TaO(PO4) (Pnma), no spin by r²SCAN+U+rVV10 → rigidity modulus 62.6 GPa, Young's modulus 165 GPa
Bi$_6$SbO$_{12}$ (R-3) by r²SCAN → rigidity modulus 27 GPa, Young's modulus 74 GPa
ScMnRh$_2$ (P4/mmm) by r²SCAN → rigidity modulus 75 GPa, Young's modulus 194 GPa
La$_3$Mo$_{14}$O$_{30}$ (P1) by r²SCAN+U → rigidity modulus 55 GPa, Young's modulus 144 GPa
tetragonal WSi$_2$ by r²SCAN → rigidity modulus 208 GPa, Young's modulus 482 GPa; vs observed: shear modulus 204 GPa, Young's modulus 468 GPa
Al$_4$HfO$_8$ (C2/m) by r²SCAN → rigidity modulus 94 GPa, Young's modulus 240 GPa
TiPdSi (Pnma) by r²SCAN → rigidity modulus 94.3 GPa, Young's modulus 241 GPa
Ti$_5$In$_2$Sb (Fmmm) by r²SCAN+rVV10 → rigidity modulus 60 GPa, Young's modulus 151 GPa
thortveitite-type In$_2$Si$_2$O$_7$ by r²SCAN → rigidity modulus 69 GPa, Young's modulus 182 GPa
MnPdO$_4$ (P2/m) by r²SCAN+U → rigidity modulus 116 GPa, Young's modulus 296 GPa
wurtzite-derived BeSiN$_2$ by r²SCAN+rVV10 → rigidity modulus 188 GPa, Young's modulus 447 GPa
Ta$_4$AlC$_3$ MAX phase by r²SCAN → rigidity modulus 159 GPa, Young's modulus 393 GPa; vs observed: shear modulus 132 GPa (β, 413 MAX phase), Young's modulus 324 GPa (β, 413 MAX phase)
C$_{12}$TeF$_{10}$ (P2$_1$) by r²SCAN+rVV10 → rigidity modulus 5 GPa, Young's modulus 13 GPa
Heusler Co$_2$ZrAl by r²SCAN → rigidity modulus 99 GPa, Young's modulus 244 GPa
ZnAl$_4$As$_4$Se (R3m) by r²SCAN+rVV10 → rigidity modulus 41 GPa, Young's modulus 105 GPa
Ba2Ru2O7 (Ima2) by r²SCAN → rigidity modulus 66 GPa, Young's modulus 171 GPa
Y$_2$Mg$_2$Ti (I4/mmm) by PBEsol → rigidity modulus 32 GPa, Young's modulus 79 GPa
TiNb$_2$C$_3$ (Immm) by r²SCAN → rigidity modulus 215 GPa, Young's modulus 519 GPa
La$_3$Si$_2$ (P4/mbm) by r²SCAN → rigidity modulus 31 GPa, Young's modulus 80 GPa
Y$_2$GeAs (Cmcm) by r²SCAN → rigidity modulus 52 GPa, Young's modulus 128 GPa
PbSnS2 (Pmc21) by r²SCAN+rVV10 → rigidity modulus 22 GPa, Young's modulus 54 GPa
UTaC$_2$ (R-3m) by r²SCAN → rigidity modulus 153 GPa, Young's modulus 375 GPa
SrCaFe$_4$O$_7$ (Cc) by r²SCAN+U → rigidity modulus 37 GPa, Young's modulus 99 GPa
Li3Pd2H4 (I4/mmm) by r²SCAN → rigidity modulus 40 GPa, Young's modulus 102 GPa
MgGa$_2$SnN$_4$ (Pmn2$_1$) by r²SCAN → rigidity modulus 85 GPa, Young's modulus 217 GPa
V2Si2O7 (P-1) by r²SCAN+U → rigidity modulus 80 GPa, Young's modulus 209 GPa
Li5InCl8 (Cmmm) by r²SCAN → rigidity modulus 15 GPa, Young's modulus 36 GPa
RaSn (Cmcm) by r²SCAN → rigidity modulus 16 GPa, Young's modulus 39 GPa
Zr5Sb4 (P63/mcm) by r²SCAN → rigidity modulus 51 GPa, Young's modulus 134 GPa
Fe$_4$Ir (R-3m) by r²SCAN → rigidity modulus 86 GPa, Young's modulus 226 GPa
CuMn$_2$O$_6$ (P-31m) by r²SCAN+U → rigidity modulus 76 GPa, Young's modulus 198 GPa
Sc$_2$Ni$_2$Sn (P4/mbm) by r²SCAN → rigidity modulus 44 GPa, Young's modulus 116 GPa